DFT results

compound; symmetry; theory; remark; ΔH_mix relative to MoV3O8 (Cm) and MoTa3O8 (Cm) [meV per atom]
VTa2MoO8; Cm; r2SCAN meta-GGA; doubtful: the cell and its end members may not have kept one structure; -55.19